formula	system	theory	remark	result
amorphous In-Ga-Zn oxide (In:Ga:Zn = 2:1:2)	O atom (bonded to 1 In, 1 Ga and 2 Zn at 1.87 to 2.21 Å), defect-free, quenched sample 2	r2SCAN with semicore states	such values missed their lab check; a learned potential made the glass	¹⁷O quadrupolar coupling constant C_Q 2.69 MHz
InGaZnO4 in a low-density amorphous state at 5.24 g/cm³	O atom (bonded to 2 Ga and 1 Zn at 1.86 to 2.02 Å), non-defective cell, melt-quench realization 4	r2SCAN	such values missed their lab check; a learned potential made the glass	¹⁷O quadrupolar coupling constant C_Q 5.00 MHz; electric field gradient asymmetry parameter 0.65
amorphous multicomponent oxide with In, Ga and Zn cations in a mole ratio of 3:2:1	O atom (bonded to 1 In and 2 Ga at 1.84 to 2.13 Å), non-defective cell, melt-quench realization 2	LAK on r2SCAN geometries	such values missed their lab check; a learned potential made the glass	¹⁷O quadrupolar coupling constant C_Q -4.43 MHz
a-GaZnO (Ga:Zn = 1:1)	O atom (bonded to 2 Ga and 1 Zn; 2.25 Å from the defect) at an O vacancy (charge +2; the missing O was bonded to 2 Ga and 2 Zn; nearest metals Ga at 1.8 Å, Ga at 2.4 Å, Zn at 2.5 Å, Zn at 2.8 Å and Zn at 2.8 Å)	LAK on r2SCAN geometries	such values missed their lab check; a learned potential made the glass; includes a lasting rearrangement of the glass	¹⁷O quadrupolar coupling constant C_Q 6.21 MHz
amorphous multicomponent oxide with In, Ga and Zn cations in a mole ratio of 1:1:4	O atom (bonded to 4 Zn; 2.93 Å from the defect) at interstitial H (charge -1; as H on metal; nearest metals Zn at 1.7 Å, Zn at 1.8 Å, Zn at 2.2 Å, Zn at 2.7 Å and Zn at 2.9 Å)	r2SCAN	such values missed their lab check; a learned potential made the glass; usually not the lowest form at this charge	¹⁷O quadrupolar coupling constant C_Q 3.68 MHz; electric field gradient asymmetry parameter 0.70
amorphous multicomponent oxide with In, Ga and Zn cations in a mole ratio of 1:1:2	O atom (bonded to 1 Ga and 2 Zn; 3.03 Å from the defect) at an O vacancy holding one H (charge +1; as H on metal; the missing O was bonded to 1 In, 1 Ga and 1 Zn; nearest metals Ga at 1.6 Å, In at 2.1 Å, Zn at 2.4 Å, Zn at 3.2 Å and Zn at 3.3 Å)	LAK on r2SCAN geometries	such values missed their lab check; a learned potential made the glass	¹⁷O quadrupolar coupling constant C_Q 4.30 MHz
amorphous In-Ga-Zn oxide (In:Ga:Zn = 1:3:6)	O atom (bonded to 2 Ga and 2 Zn; 2.78 Å from the defect) at interstitial H (charge -1; as a hydroxyl; nearest metals Zn at 2.5 Å, Zn at 2.6 Å, Zn at 2.7 Å, Ga at 2.8 Å and Ga at 2.8 Å)	HSE06 on r2SCAN geometries	such values missed their lab check; a learned potential made the glass; metals trap two of the electrons, and in HSE06 such forms are almost never as stable as charge +1	¹⁷O quadrupolar coupling constant C_Q -3.13 MHz
a-InZnO (In:Zn = 2:1)	O atom (bonded to 4 In; 3.91 Å from the defect) at an O vacancy (charge +2; the missing O was bonded to 3 In; nearest metals In at 2.2 Å, In at 2.2 Å, In at 2.8 Å, In at 3.3 Å and In at 3.6 Å)	LAK on r2SCAN geometries	such values missed their lab check; a learned potential made the glass; includes a lasting rearrangement of the glass	¹⁷O quadrupolar coupling constant C_Q 1.32 MHz